First-principles data

monoclinic O2Zr, osmium incorporated on the zirconium sublattice, charge -2, atom: O with 3 Zr at 2.13 to 2.29 Å and 1 Os at 2.32 Å, 2.3 Å from the defect; r2SCAN ΔSCF (remark: such values missed their lab check); ΔE_B(O 1s) relative to the same site in the perfect lattice -0.75 eV; O 1s core-level binding energy shift relative to the average over O sites in the perfect crystal -0.53 eV; initial-state contribution to the O 1s core-level shift relative to the same site in the perfect crystal -0.51 eV; final-state contribution to the O 1s core-level shift relative to the same site in the perfect crystal -0.24 eV
a-InGaZnO (In:Ga:Zn = 3:2:1), O atom (neighbours Ga at 1.90 Å (which has 5 O), Zn at 1.97 Å (4 O), In at 2.19 Å (6 O), In at 2.23 Å (6 O)), pristine, quenched model 8; HSE06 ΔSCF on r2SCAN geometries (remark: not checked against measurements; a learned potential made the glass); O 1s BE shift vs. mean O BE of the defect-free film 0.36 eV
monoclinic HfO2 (P21/c), Lu on Hf's site next to W on Hf's site, charge +1, atom: O with 1 W at 1.86 Å, 1 Hf at 2.19 Å and 1 Lu at 2.35 Å, 1.9 Å from the defect; r2SCAN ΔSCF (remark: such values missed their lab check); ΔE_B(O 1s) relative to the same site in the perfect lattice 0.85 eV; O 1s core-level binding energy shift relative to the average over O sites in the perfect crystal 0.60 eV; initial-state contribution to the O 1s core-level shift relative to the same site in the perfect crystal 1.27 eV; final-state contribution to the O 1s core-level shift relative to the same site in the perfect crystal -0.42 eV
gallium zinc oxide (amorphous, 2 Ga per 1 Zn), O atom (neighbours Ga at 1.81 Å (which has 4 O), Ga at 1.90 Å (3 O), Zn at 1.90 Å (4 O); 2.82 Å from the defect) at an O vacancy holding one H (charge -1; as H on metal; the missing O was bonded to 2 Ga and 1 Zn; nearest metals Ga at 1.6 Å, Zn at 1.8 Å, Ga at 3.1 Å, Zn at 3.4 Å and Ga at 3.5 Å); HSE06 ΔSCF on r2SCAN geometries (remark: not checked against measurements; a learned potential made the glass; metals trap two of the electrons; without the cell's charged background, about 0.2 eV higher per unit of positive charge); O 1s BE shift vs. mean O BE of the defect-free film -0.68 eV